Computed values

When CuCr4Se8 (space group F-43m) is calculated with r2SCAN, the shear elastic modulus is 25.9 GPa, the modulus of elasticity is 67.5 GPa, the Poisson's ratio ν is 0.30, the mass per unit volume is 5.59 g/cc, the bulk modulus (K) is 57.5 GPa and the universal anisotropy index (5G_V/GR + KV/KR − 6) is 0.05.